DFT results

YCu6Al6 [Immm, no. 71]
functional: DFT (r2SCAN)
permittivity at 633 nm (ε1): -0.03
permittivity at 633 nm (ε2): 20

Ba4BiSbO [Cmcm, no. 63]
functional: r2SCAN+rVV10
electrons per atom (filled shells, Ba 5p): 5.9
band centre from the valence band top (filled shells, Ba 5p): -13.44 eV
electrons per atom (filled shells, Bi 6s): 1.8
band centre from the valence band top (filled shells, Bi 6s): -9.41 eV
electrons per atom (filled shells, Bi 6p): 4.8
band centre from the valence band top (filled shells, Bi 6p): -0.92 eV

ScCu4Zn2 [I4/mmm, no. 139]
functional: DFT (r2SCAN)
resistivity times mean free path along worst axis: 10.8 ×10⁻¹⁶ Ω m²

Cs2TlFeF6 [Fm-3m, no. 225]
functional: r2SCAN+U
shear modulus: 15.5 GPa
Young's modulus: 41.3 GPa
Poisson ratio: 0.33
density: 5.41 g/cm³
hydrostatic bulk modulus: 40.5 GPa
universal anisotropy index: 1.0

LaInGa2 [P4/mmm, no. 123]
functional: DFT (r2SCAN)
resistivity times mean free path along worst axis: 14.6 ×10⁻¹⁶ Ω m²

FeNi6As [P4/mmm, no. 123]
functional: DFT (r2SCAN)
reflectance (450 nm): 63 %
reflectance (550 nm): 66 %
reflectance (633 nm): 69 %
reflectance (650 nm): 69 %

aluminium tantalate [I4_1/a, no. 88]
functional: r2SCAN + SOC
valence spin splitting: 0.00 meV
valence spin splitting coefficient α: 0.00 eV Å
conduction spin splitting: 0.00 meV
conduction spin splitting coefficient α: 0.00 eV Å

Bi2Ge3Te6 [R-3m, no. 166]
functional: r2SCAN+rVV10
electron density of states mass: 1.2 m_e
effective density of conduction states at 300 K: 3.4e+19 per cm³
distance to the next conduction band: 0.00 eV
hole mass: 0.20 m_e
hole density of states mass: 0.35 m_e
effective density of valence states at 300 K: 5.3e+18 per cm³

C7H3AgN2O6 [P21/c]
functional: r2SCAN+rVV10
electrons per atom (filled shells, Ag 4d): 9.8
band centre from the valence band top (filled shells, Ag 4d): -1.78 eV
electrons per atom (filled shells, C 2p): 2.5
band centre from the valence band top (filled shells, C 2p): -5.79 eV
electrons per atom (filled shells, O 2p): 4.5
band centre from the valence band top (filled shells, O 2p): -4.26 eV

Tl2Cu(CO3)2 [P21/c]
functional: r2SCAN+U
energy above hull: 0.0 meV/atom
density: 6.21 g/cm³
formation energy with spin-orbit coupling: -1.267 eV/atom
expt.: density 6.21 g/cm³ (single crystal)

Cs3Cd(NO3)I4 [Pnma, no. 62]
functional: r2SCAN+rVV10
field gradient Vzz (Cd): 2.52 ×10²¹ V/m²
field gradient's asymmetry (Cd): 0.47
field gradient Vzz (N): -0.167 ×10²¹ V/m²
field gradient's asymmetry (N): 0.05
quadrupole coupling size (N): 0.083 MHz
highest NQR line (N): 0.063 MHz

Y3Rh5B2 [P4/mbm]
functional: DFT (r2SCAN)
elastic constant (C11): 239 GPa
elastic constant (C12): 115 GPa
elastic constant (C13): 106 GPa
elastic constant (C33): 268 GPa
elastic constant (C44): 67.8 GPa
elastic constant (C66): 73.8 GPa